[ωB97X-D3(BJ)] gaseous AlH2(NHMe)⁻, doublet, anion of: dihydrido(methylamido)aluminium (remark: the ion is at best metastable): center–ligand internuclear distance R(Al–H) = 1.632 angstrom, d(Al–N) = 1.854 angstrom, H-Al-H bond angle = 115 °, H-Al-N bond angle = 109 °
[r2SCAN+rVV10] unsupported 6-cation-layer (001) slab cleaved from ferroelectric o-HfO₂ (Pca21), polar axis along c, under +3% biaxial strain, 1 OH⁻ adsorbed on the positive surface and 1 H⁺ on the negative surface per 28 Å² cell (remark: not checked against measurements): mean QTAIM charge of the cations in cation plane 1 from the surface at the positive end of the polarization = 2.63 e, mean QTAIM charge of the cations in cation plane 2 from the surface at the positive end of the polarization = 2.67 e, mean QTAIM charge of the cations in cation plane 3 from the surface at the positive end of the polarization = 2.67 e, mean QTAIM charge of the cations in cation plane 4 from the surface at the positive end of the polarization = 2.67 e, mean QTAIM charge of the cations in cation plane 5 from the surface at the positive end of the polarization = 2.66 e, mean QTAIM charge of the cations in cation plane 6 from the surface at the positive end of the polarization = 2.62 e
[r2SCAN-D4//ωB97X-D3(BJ)] gas-phase dissociative ionization e⁻ + SiH2(OtBu) → SiH2⁺ + OtBu + 2 e⁻ (remark: not checked against measurements): thermodynamic threshold (T = 0 K) = 12.78 eV
[DFT-PBEsol] (100)-oriented TiO₂/GeO₂ superlattice in the rutile structure, 5 then 1 cation planes per repeat, cell relaxed to zero stress and then held fixed, P2/m symmetry, axes referred to ideal rutile, one domain, 0 K (remark: the same calculation in r2SCAN+rVV10 missed its lab check; undoped rutile TiO2 comes out much too soft): finite-field dielectric constant along the stacking direction between ±1 MV/cm = 77.8, induced dipole moment per unit volume perpendicular to the layers at 1 MV/cm = 6.80 μC/cm², out-of-plane ESD at 1 MV/cm = 3.38 J/cm³
[PBEsol + non-self-consistent spin-orbit coupling on rescaled r2SCAN geometries] ruthenium monosilicide (Pm-3m) (remark: not checked against measurements): bulk Sharvin conductance per unit area in the [10-1] direction at 300 K = 0.431 ×10¹⁵ S/m²
[r2SCAN+rVV10 on rescaled rev-vdW-DF2 geometries] Ta in place of one Ru atom 4.2 Å below the Ru(0001) surface (remark: the same calculation in rev-vdW-DF2 missed its lab check on pure metals): substitution energy E_sub (Ta on the Ru site, elemental solid reference states) = -0.68 eV
[DD-r2SCAN] diamond cubic silicon (Fd-3m), C–vacancy pair (Va_Si–C_Si), in the energetically most favorable arrangement on its migration route (remark: a rival form or path lies close; the same calculation in r2SCAN missed its lab check): lowest diagonal component of the elastic dipole tensor in its principal axes, for charge state -1 and a Fermi level at the valence band edge (positive if it swells the crystal) = -35.4 eV, middle eigenvalue of the elastic dipole tensor, charge state -1, E_F at the valence band maximum (positive for lattice expansion) = -18.5 eV, highest elastic dipole principal value for the defect with charge -1, Fermi level at the top of the valence band (expansion positive) = -4.5 eV
[DFT-PBEsol] wurtzite GaN doped with 8.33% Gd on the cation sites, (0001) growth plane, -1% biaxial strain, disorder represented by a single quasi-random Ga₄₄Gd₄N₄₈ supercell (remark: not checked against measurements): electromechanical coupling factor kt² = 2.0 %
[a collision-limit estimate on r2SCAN-D4//PBE0-D3(BJ)] gas-phase reaction PH3 → PH2 + H (remark: not checked against measurements): log10 of the upper limit to the high-pressure-limit rate constant (s⁻¹) at 200 °C = -19.9, log10 of the upper limit to the high-pressure-limit rate constant (s⁻¹) at 300 °C = -13.5, log10 of the upper limit to the high-pressure-limit rate constant (s⁻¹) at 400 °C = -9.0
[hybrid DFT (HSE06)] nitrogen-on-oxygen substitutional defect in amorphous indium-gallium-zinc oxide (In:Ga:Zn molar ratio of 2:1:1), O site, d(Ga–O) = 1.83, 1.88 Å and d(In–O) = 2.12 Å in the defect-free cell (remark: a learned potential made the glass; not checked against measurements, and a related check on crystals missed; a single hole may be bound too weakly; one site in one model): charge-state transition level (+/0) under the CBM = 0.52 eV, charge-state transition level (0/-) under the CBM = 0.78 eV, charge-state transition level (+/0) referenced to the VBM = 1.78 eV, charge-state transition level (0/-) referenced to the VBM = 1.52 eV
[ωB97X-D3(BJ)] gaseous SiMe(OMe)⁻, doublet, anion of: methoxo(methyl)silicon (remark: more diffuse functions might bind the anion more; the ion is at best metastable): zero point energy (ZPE) = 2.096 eV
[r2SCAN on r2SCAN+rVV10 geometries] clean (100)-oriented TiN surface, surface N atom (bonded to 5 Ti, and to Mo of the adsorbate; level with the adsorbate-free surface's top heavy atom) beside the adsorbed product of the step MoF6 → MoF5* + F*, surface coverage 0.86 nm⁻² (remark: the program warned about the relaxation's electronic state; may be in another magnetic state; the product may have lower forms): ground-state partial charge on N from Bader analysis = -1.79 e
[PBE0-D3(BJ)] gas-phase reaction BMe(NH2)2 → BMe(NH2) + NH2: initial-state B-N bond length for the ligand that is lost = 1.416 angstrom, cumulative Wiberg-Mayer bond order of the leaving ligand to the remaining fragment = 1.23, relaxed force constant of the breaking bond = 585 N/m, net charge on the dissociating ligand in the undissociated reactant from Bader analysis = -0.75 e, vertical bond dissociation energy, electronic energy only = 553 kJ mol⁻¹
[DFT (r2SCAN)] SiGe (F-43m) with Ga on 1.56% of the Si sites (3.7×10²⁰ cm⁻³), ordered alloy, periodic array of neutral dopants, at the undoped r2SCAN lattice, no spin-orbit coupling (remark: not checked against measurements): L-valley energy relative to the conduction band minimum in the undoped host = 0.421 eV, dopant-induced change in the L-valley offset from the conduction band edge = -0.003 eV
[DD-RSH-CAM] wurtzite gallium nitride, Si substituting for Ga (Si_Ga): minimum Si–N interatomic distance in charge state +1 = 1.78 angstrom, off-centre displacement of the Si atom at charge +1 = 0.00 angstrom
[r2SCAN-D4//ωB97X-D3(BJ)] appearance of Br⁺ from gaseous CBrI₃ under electron impact (co-products: CI₃ + 2 e⁻): thermodynamic threshold (T = 0 K) = 13.79 eV
[rev-vdW-DF2] cyclo[CCHCHCHCH] surface species on tungsten (110): nearest-neighbour C_ads–W_surf distance = 2.17 angstrom, r_max(C–C), adsorbate-internal bonds = 1.45 angstrom, longest C-H bond length in the adsorbate = 1.12 angstrom
[PBEsol (partly with r2SCAN force constants) + T-matrix and Boltzmann transport] zinc-blende gallium arsenide, Mg substituting for Ga (Mg_Ga), -1 charge state, 1 × 10²⁰ defects per cm³, excluding phonon scattering by free carriers (remark: the same calculation in r2SCAN missed its lab check on dopants that give free carriers; the defect's scattering is probably a little low): lattice thermal conductivity κ_L at 300 K for a boundary mean free path of 20 nm = 5.36 W/mK, lattice thermal conductivity κ_L at 300 K for a boundary mean free path of 100 nm = 10.6 W/mK, lattice thermal conductivity κ_L at 300 K for a boundary mean free path of 1000 nm = 18.3 W/mK
[a mean-field microkinetic model on optB88-vdW//rev-vdW-DF2 (worse than guessing on published processes)] thermal-mode ALD of CoSi, step 1 Co(CO)₃(NO), step 2 SiH₂Cl₂, on the CoSi(100) growth surface with both Co and Si in the terminating layer, doses: 10 Pa for 2 s then 100 Pa for 10 s, with 5 s purges (remark: this model missed its lab check; growth from the precursor alone may be false; the model has no sink for the precursor's carbon, so any that stays limits growth; some by-products' volatility is assumed; saturation is unsure, as dense layers rebuild the surface; no growth of CoSi, with solid Si3N4 favoured; that may be false, as this functional puts deposition too far uphill; the precursor alone deposits more if its residues can form a compound): net Co growth per cycle at 200 °C = 0.14 atoms/nm², net Si growth per cycle at 200 °C = 0.27 atoms/nm²
[r2SCAN+rVV10] adsorbate-free Cu (111) facet, N atom (bonded to 2 H and C, and to Cu of the surface) of intact adsorbed MeNH2, surface coverage 1.14 nm⁻²: d_N-H = 1.02 angstrom, d_N-C = 1.48 angstrom, nitrogen–copper bond distance to the surface = 2.08 angstrom, height z (z = 0 at the top heavy atom of the adsorbate-free surface) = 2.2 angstrom
[DFT (r2SCAN)] low-density amorphous InGaZnO₄ (4.75 g/cm³), O atom (of a hydroxyl; neighbours In at 2.18 Å (which has 5 O), In at 2.20 Å (6 O); H at 0.970 Å; 0.97 Å from the defect) at interstitial H (charge +1; as a hydroxyl; nearest metals In at 2.6 Å, In at 2.6 Å, Ga at 2.8 Å, Zn at 3.4 Å and In at 3.5 Å) (remark: such values missed their lab check; a learned potential made the glass): ¹⁷O quadrupole coupling constant (C_Q) = -6.50 MHz, quadrupolar asymmetry = 0.45
[DFT (r2SCAN)] W(110)/a-Al₂O₃/W(110), Al atom (bonded to 6 O at 1.82 to 2.19 Å; 3.3 Å into the amorphous Al2O3 from the electrode's outer plane) in a stack (remark: one small model of the interface; the stack has a lower, rebuilt form): Bader partial charge q of aluminum (ground state) = 2.59 e, increase in electron population on the core-hole atom from states within about 1 eV of the Fermi energy = 0.01
[DD-PBE0] nitrogen-on-oxygen substitutional defect in amorphous indium-gallium-zinc oxide (In:Ga:Zn molar ratio of 1:3:2), O position, pre-defect bond distances (Å): 1.84 (Ga), 1.98 (Zn), 2.01 (Ga), 2.16 (Zn) (remark: a learned potential made the glass; not checked against measurements, and a related check on crystals missed; a single hole may be bound too weakly; one site in one model): effective U of the defect = -0.72 eV
[harmonic transition-state theory on optB88-vdW//rev-vdW-DF2] *SiBr₂I → *SiBr₂ + *I on C54-TiSi₂(111) (Si-terminated) (remark: the same calculation in rev-vdW-DF2 missed its lab check on barriers): log10 of the rate constant of the forward reaction in s⁻¹ at 200 °C = 11.6, log10 of the rate constant of the forward reaction in s⁻¹ at 300 °C = 11.7, log10 of the rate constant of the forward reaction in s⁻¹ at 400 °C = 11.8, log₁₀(k_−1/s⁻¹), reverse step, per site with θ = 1 for each reacting adsorbate, T = 300 °C = 10.3
[DD-RSH-CAM] diamond-cubic Ge (Fd-3m), interstitial P (remark: a lower state may be missing; this method missed its lab check): max. stable charge state q = 1 e, lowest charge state that is stable = -1 e
[DFT (LDA)] monoclinic (P21/c) HfO2 with Sb on 18.8% of the cation sites and compensating vacancies on 4.69% of the O sites, stress-free, one quasi-random Hf26Sb6O61 cell (remark: not checked against measurements): ⟨ε_∞⟩ = 5.36
[PBEsol + Boltzmann transport with a constant relaxation time] fluorite-type Sn₂Pt, relaxed using the r2SCAN functional (remark: the same calculation in r2SCAN missed its lab check on Hall coefficients for a constant mean free path; the mean Hall coefficient's sign depends on the scattering that is assumed): initial slope dρ_H/dB of the ordinary Hall resistivity at 295 K (negative if electron-like) = 1.02 ×10⁻¹⁰ m³/C
[r2SCAN+rVV10] otherwise hydrogen-covered 4H-SiC(11-20), reaction SiH3Cl(g) → SiH3* + Cl* (dissociative adsorption; SiH3 goes to the C atom and Cl to the Si atom) at two bonded surface atoms (bare Si and bare C), 1.07 nm² surface cell: ZPE correction to the adsorption energy of the unreacted adsorbed state = 0.05 eV, change in the product's energy relative to the separated reactants on including ZPE = 0.11 eV
[PBEsol ΔSCF on r2SCAN geometries] orthorhombic Hf₀.₅Zr₀.₅O₂ sandwiched between two TiN(111) electrodes, O atom (bonded to 2 Hf at 1.99 to 2.10 Å and 1 Zr at 2.13 Å; 3.6 Å into the orthorhombic Hf0.5Zr0.5O2 from the electrode's outer plane that the polarization points away from) in a stack (remark: atoms' shifts narrowly missed their lab check; one small model of the interface; the stack's own moments are left out; the oxide's binding energies are probably too high): binding energy of the oxygen 1s core level from the Fermi energy, calibrated using one experimental line = 531.55 eV
[RPBE on rescaled r2SCAN geometries] dinickel silicide (Pnma), freestanding [010]-oriented nanowire, 0.57 nm in diameter,, 9 atoms/cell, cell formula Ni₆Si₃, 300 K, I ∥ wire axis (remark: not checked against measurements): G_ball = 2.29 G₀, ballistic conductance per unit area = 0.658 ×10¹⁵ S/m², ballistic conductance per unit area relative to bulk = 1.02, σ/σ_bulk in the constant relaxation time approximation with τ = τ_bulk = 0.585
[DFT (r2SCAN)] Ti at the bcc Mo Σ11 (332)[1-10] symmetric tilt boundary, solute swapped for a Mo atom 1.9 Å from the plane of the boundary, one per 0.93 nm² of boundary area (remark: this method missed its lab check): energy of the segregated solute minus that of the solute on a substitutional site in bulk Mo = 0.39 eV
[PBE0-D3(BJ)] gaseous [Sr(NMe2)2]2: r_min(Sr–N), centre to ligand = 2.324 angstrom, longest center-to-ligand Sr-N distance = 2.667 angstrom, IAO charge on the central Sr = 1.84 e, Bader partial charge on the Sr centre = 1.58 e, separation of the two central atoms = 3.275 angstrom